First-principles data

crystal	case	theory	result
first transition state in the aqueous cleavage of the Si-N bond of SiCl(OH)2-NHSiH3 (a cluster model of nitride with leftover Cl) by HF	3 further explicit waters, etchant at 1 mol/L, associative path; at this point: Si-F forms and 2 H transfers	ωB97M-V/SMD//B3LYP-D4	WBI(Si–N_leaving) 0.79; IAO charge on the central Si atom 1.73 e; partial charge on the leaving nitrogen from intrinsic atomic orbital analysis -1.20 e; Si-F WBO (bond being formed) 0.17
second intermediate in the aqueous cleavage of the Si-N bond of Si(OH)3-NHSiH3 (a cluster model of silicon nitride) by HF2⁻ with NH4⁺	3 further explicit waters, etchant at 1 mol/L, its parts already together, associative path; at this point: adduct	ωB97M-V/SMD//B3LYP-D4	WBI(Si–N_leaving) 0.37; IAO charge on the central Si atom 1.89 e; partial charge on the leaving nitrogen from intrinsic atomic orbital analysis -0.94 e; new-bond Si–F Wiberg index 0.52
the third intermediate in the aqueous cleavage of the Si-N bond of SiH(NH2)2-NHSiH3 (a cluster model of hydrogen-rich nitride or polysilazane) by H3PO4	3 further explicit waters, etchant at 1 mol/L, associative path; at this point: adduct	ωB97M-V/SMD//B3LYP-D4	WBI(Si–N_leaving) 0.62; IAO charge on the central Si atom 1.49 e; partial charge on the leaving nitrogen from intrinsic atomic orbital analysis -1.15 e
third intermediate in the aqueous cleavage of the Si-N bond of Si(OH)3-NH2 (a cluster model of silicon nitride) by F⁻	1 further explicit water, etchant at 1 mol/L, associative path; at this point: adduct	ωB97M-V/SMD//B3LYP-D4	WBI(Si–N_leaving) 0.35; IAO charge on the central Si atom 1.85 e; partial charge on the leaving nitrogen from intrinsic atomic orbital analysis -0.77 e; new-bond Si–F Wiberg index 0.47
third intermediate in the aqueous cleavage of the Si-N bond of Si(SiH3)(NH2)2-NHSiH3 (a cluster model of silicon-rich nitride) by HF	3 further explicit waters, etchant at 1 mol/L, associative path; at this point: adduct	ωB97M-V/SMD//B3LYP-D4	WBI(Si–N_leaving) 0.62; IAO charge on the central Si atom 1.47 e; partial charge on the leaving nitrogen from intrinsic atomic orbital analysis -1.16 e
first intermediate in the aqueous cleavage of the Si-N bond of Si(NHSiH3)2(OH)-NHSiH3 (a cluster model of silicon nitride) by water (helped by F⁻)	3 further explicit waters, etchant at 1 mol/L, associative path; at this point: adduct	ωB97M-V/SMD//B3LYP-D4	WBI(Si–N_leaving) 0.67; IAO charge on the central Si atom 1.72 e; partial charge on the leaving nitrogen from intrinsic atomic orbital analysis -1.15 e
first intermediate in the wet etching of silicon nitride by NH$_2$O⁻(aq), modeled as Si-N bond breaking in the SiF$_3$-N(SiH$_3$)$_2$ cluster	3 further explicit waters, etchant at 1 mol/L, associative path; at this point: adduct	ωB97M-V/SMD//B3LYP-D4	WBI(Si–N_leaving) 0.76; IAO charge on the central Si atom 1.94 e; partial charge on the leaving nitrogen from intrinsic atomic orbital analysis -1.33 e
fourth transition state in the aqueous cleavage of the Si-N bond of Si(NH2)3-N(CH3)SiH3 (a cluster model of SiCN) by OH⁻	3 further explicit waters, etchant at 1 mol/L, associative path; at this point: Si-N breaks and 2 H transfers	ωB97M-V/SMD//B3LYP-D4	WBI(Si–N_leaving) 0.31; IAO charge on the central Si atom 1.72 e; partial charge on the leaving nitrogen from intrinsic atomic orbital analysis -0.79 e
first intermediate in the aqueous cleavage of the Si-N bond of SiF3-N(SiH3)2 (a cluster model of silicon nitride) by two HF	3 further explicit waters, etchant at 1 mol/L, its parts already together, associative path; at this point: adduct	ωB97M-V/SMD//B3LYP-D4	WBI(Si–N_leaving) 0.75; IAO charge on the central Si atom 2.00 e; partial charge on the leaving nitrogen from intrinsic atomic orbital analysis -1.34 e
fourth transition state in the aqueous cleavage of the Si-N bond of Si(NH2)3-NHBH2 (a cluster model of SiBN) by HF with H3O⁺	3 further explicit waters, etchant at 1 mol/L, its parts already together, associative path; at this point: Si-F forms	ωB97M-V/SMD//B3LYP-D4	WBI(Si–N_leaving) 0.70; IAO charge on the central Si atom 1.77 e; partial charge on the leaving nitrogen from intrinsic atomic orbital analysis -0.95 e; Si-F WBO (bond being formed) 0.09
third intermediate in the aqueous cleavage of the Si-N bond of SiH2(NH2)-NHSiH3 (a cluster model of hydrogen-rich nitride or polysilazane) by water (helped by H3PO4)	3 further explicit waters, etchant at 1 mol/L, associative path; at this point: adduct	ωB97M-V/SMD//B3LYP-D4	WBI(Si–N_leaving) 0.46; IAO charge on the central Si atom 1.24 e; partial charge on the leaving nitrogen from intrinsic atomic orbital analysis -0.93 e
second intermediate that forms as water, with the help of H$_2$SO$_4$, splits the Si–N bond of the silicon nitride model cluster Si(NH$_2$)$_2$F-NHSiH$_3$ in aqueous solution	3 further explicit waters, etchant at 1 mol/L, its parts already together, associative path; at this point: adduct	ωB97M-V/SMD//B3LYP-D4	WBI(Si–N_leaving) 0.87; IAO charge on the central Si atom 1.84 e; partial charge on the leaving nitrogen from intrinsic atomic orbital analysis -1.17 e; new-bond Si–O Wiberg index 0.51
first transition state in the aqueous cleavage of the Si-N bond of Si(OH)2-NH in the ring Si(OH)2NH(SiH2NH)3 (a cluster model of silicon nitride) by HF2⁻	3 further explicit waters, etchant at 1 mol/L, associative path; at this point: Si-F forms	ωB97M-V/SMD//B3LYP-D4	WBI(Si–N_leaving) 0.77; IAO charge on the central Si atom 1.82 e; partial charge on the leaving nitrogen from intrinsic atomic orbital analysis -1.19 e; Si-F WBO (bond being formed) 0.14
first intermediate in the aqueous cleavage of the Si-N bond of Si(OH)3-N(CH3)2 (a cluster model of SiCN) by water (helped by H3PO4)	3 further explicit waters, etchant at 1 mol/L, associative path; at this point: adduct	ωB97M-V/SMD//B3LYP-D4	WBI(Si–N_leaving) 0.43; IAO charge on the central Si atom 1.85 e; partial charge on the leaving nitrogen from intrinsic atomic orbital analysis -0.48 e
second transition state for cleavage of the Si-N bond in the silicon nitride cluster model SiF3-NHSi(OH)3 by aqueous HF2⁻	3 further explicit waters, etchant at 1 mol/L, associative path; at this point: H transfer	ωB97M-V/SMD//B3LYP-D4	WBI(Si–N_leaving) 0.62; IAO charge on the central Si atom 2.04 e; partial charge on the leaving nitrogen from intrinsic atomic orbital analysis -1.11 e
second transition state in the aqueous cleavage of the Si-N bond of Si(NH2)2(OH)-NHSiH3 (a cluster model of silicon nitride) by water (helped by ethylenediamine)	3 further explicit waters, etchant at 1 mol/L, associative path; at this point: H transfer	ωB97M-V/SMD//B3LYP-D4	WBI(Si–N_leaving) 0.74; IAO charge on the central Si atom 1.75 e; partial charge on the leaving nitrogen from intrinsic atomic orbital analysis -1.18 e
second transition state in the aqueous cleavage of the Si-N bond of Si(NH2)2(OH)-NHSiH3 (a cluster model of silicon nitride) by acid hydrolysis with H3O⁺	no further explicit waters, etchant at 1 mol/L, associative path; at this point: H transfer	ωB97M-V/SMD//B3LYP-D4	WBI(Si–N_leaving) 0.50; IAO charge on the central Si atom 1.83 e; partial charge on the leaving nitrogen from intrinsic atomic orbital analysis -1.09 e
third intermediate in the aqueous cleavage of the Si-N bond of Si(NH2)2(OH)-NHSiH3 (a cluster model of silicon nitride) by HF with acetic acid	3 further explicit waters, etchant at 1 mol/L, its parts already together, associative path; at this point: adduct	ωB97M-V/SMD//B3LYP-D4	WBI(Si–N_leaving) 0.66; IAO charge on the central Si atom 1.80 e; partial charge on the leaving nitrogen from intrinsic atomic orbital analysis -1.20 e; new-bond Si–F Wiberg index 0.47
the fourth transition state in the aqueous cleavage of the Si-N bond of SiF3-N(SiH3)2 (a cluster model of silicon nitride) by acid hydrolysis with H3O⁺	3 further explicit waters, etchant at 1 mol/L, associative path; at this point: Si-N breaks	ωB97M-V/SMD//B3LYP-D4	WBI(Si–N_leaving) 0.16; IAO charge on the central Si atom 2.08 e; partial charge on the leaving nitrogen from intrinsic atomic orbital analysis -1.15 e
third transition state in the aqueous cleavage of the Si-N bond of Si(NHSiH3)(NH2)2-NH2 (a cluster model of silicon nitride) by F⁻	3 further explicit waters, etchant at 1 mol/L, associative path; at this point: Si-N breaks	ωB97M-V/SMD//B3LYP-D4	WBI(Si–N_leaving) 0.12; IAO charge on the central Si atom 1.81 e; partial charge on the leaving nitrogen from intrinsic atomic orbital analysis -0.84 e
third intermediate in the aqueous cleavage of the Si-N bond of SiF3-NHSiH3 (a cluster model of silicon nitride) by HF2⁻	3 further explicit waters, etchant at 1 mol/L, associative path; at this point: adduct	ωB97M-V/SMD//B3LYP-D4	WBI(Si–N_leaving) 0.44; IAO charge on the central Si atom 1.98 e; partial charge on the leaving nitrogen from intrinsic atomic orbital analysis -0.95 e; new-bond Si–O Wiberg index 0.45
second transition state in the aqueous cleavage of the Si-N bond of SiF3-NHSiH3 (a cluster model of silicon nitride) by F⁻	3 further explicit waters, etchant at 1 mol/L, associative path; at this point: Si-O forms	ωB97M-V/SMD//B3LYP-D4	WBI(Si–N_leaving) 0.71; IAO charge on the central Si atom 1.97 e; partial charge on the leaving nitrogen from intrinsic atomic orbital analysis -1.20 e; Si-O WBO (bond being formed) 0.14
the first transition state in the aqueous cleavage of the Si-N bond of Si(OSiH3)2(OH)-NHSiH3 (a cluster model of silicon oxynitride) by acid hydrolysis with H3O⁺	3 further explicit waters, etchant at 1 mol/L, associative path; at this point: Si-O forms	ωB97M-V/SMD//B3LYP-D4	WBI(Si–N_leaving) 0.51; IAO charge on the central Si atom 1.89 e; partial charge on the leaving nitrogen from intrinsic atomic orbital analysis -0.94 e; Si-O WBO (bond being formed) 0.18
first transition state (TS1) of aqueous Si–N bond cleavage by H2O, assisted by H$_3$PO$_4$, in the Si(NHSiH$_3$)$_2$(NH$_2$)-NHSiH$_3$ cluster model of silicon nitride	3 further explicit waters, etchant at 1 mol/L, associative path; at this point: Si-O forms	ωB97M-V/SMD//B3LYP-D4	WBI(Si–N_leaving) 0.79; IAO charge on the central Si atom 1.72 e; partial charge on the leaving nitrogen from intrinsic atomic orbital analysis -1.18 e; Si-O WBO (bond being formed) 0.20
third transition state in the aqueous cleavage of the Si-N bond of Si(NHSiH3)F2-NHSiH3 (a cluster model of silicon nitride) by HF with H3O⁺	3 further explicit waters, etchant at 1 mol/L, its parts already together, associative path; at this point: H transfer	ωB97M-V/SMD//B3LYP-D4	WBI(Si–N_leaving) 0.57; IAO charge on the central Si atom 1.96 e; partial charge on the leaving nitrogen from intrinsic atomic orbital analysis -0.96 e
fourth intermediate in the aqueous cleavage of the Si-N bond of Si(OSiH3)(NH2)2-NHSiH3 (a cluster model of silicon oxynitride) by water (helped by H3PO4)	3 further explicit waters, etchant at 1 mol/L, associative path; at this point: adduct	ωB97M-V/SMD//B3LYP-D4	WBI(Si–N_leaving) 0.63; IAO charge on the central Si atom 1.73 e; partial charge on the leaving nitrogen from intrinsic atomic orbital analysis -1.15 e
second intermediate in the aqueous cleavage of the Si-N bond of Si(NH2)3-NH2 (a cluster model of silicon nitride) by HF2⁻ with NH4⁺	3 further explicit waters, etchant at 1 mol/L, its parts already together, associative path; at this point: adduct	ωB97M-V/SMD//B3LYP-D4	WBI(Si–N_leaving) 0.44; IAO charge on the central Si atom 1.79 e; partial charge on the leaving nitrogen from intrinsic atomic orbital analysis -0.79 e; new-bond Si–F Wiberg index 0.49
second intermediate in the aqueous cleavage of the Si-N bond of Si(NH2)2F-NHSiH3 (a cluster model of silicon nitride) by OH⁻ with N(CH3)4⁺	3 further explicit waters, etchant at 1 mol/L, its parts already together, associative path; at this point: adduct	ωB97M-V/SMD//B3LYP-D4	WBI(Si–N_leaving) 0.41; IAO charge on the central Si atom 1.80 e; partial charge on the leaving nitrogen from intrinsic atomic orbital analysis -0.96 e; new-bond Si–O Wiberg index 0.67
first intermediate in the aqueous cleavage of the Si-N bond of Si(NHSiH3)2(NH2)-NH2 (a cluster model of silicon nitride) by acid hydrolysis with H3O⁺	3 further explicit waters, etchant at 1 mol/L, associative path; at this point: adduct	ωB97M-V/SMD//B3LYP-D4	WBI(Si–N_leaving) 0.79; IAO charge on the central Si atom 1.72 e; partial charge on the leaving nitrogen from intrinsic atomic orbital analysis -1.00 e; new-bond Si–O Wiberg index 0.39
the second intermediate in the aqueous cleavage of the Si-N bond of Si(OH)3-N(SiH3)2 (a cluster model of silicon nitride) by water	3 further explicit waters, in pure water, associative path; at this point: adduct	ωB97M-V/SMD//B3LYP-D4	WBI(Si–N_leaving) 0.36; IAO charge on the central Si atom 1.86 e; partial charge on the leaving nitrogen from intrinsic atomic orbital analysis -1.10 e
the first transition state in the aqueous cleavage of the Si-N bond of Si(NH2)3-NHSi(NH2)3 (a cluster model of silicon nitride) by H3PO4	3 further explicit waters, etchant at 1 mol/L, associative path; at this point: Si-O forms	ωB97M-V/SMD//B3LYP-D4	WBI(Si–N_leaving) 0.79; IAO charge on the central Si atom 1.76 e; partial charge on the leaving nitrogen from intrinsic atomic orbital analysis -1.18 e; Si-O WBO (bond being formed) 0.11
first intermediate in the aqueous cleavage of the Si-N bond of Si(CH3)2(NH2)-NHSiH3 (a cluster model of SiCN) by acid hydrolysis with H3O⁺	3 further explicit waters, etchant at 1 mol/L, associative path; at this point: adduct	ωB97M-V/SMD//B3LYP-D4	WBI(Si–N_leaving) 0.73; IAO charge on the central Si atom 1.59 e; partial charge on the leaving nitrogen from intrinsic atomic orbital analysis -1.14 e; new-bond Si–O Wiberg index 0.54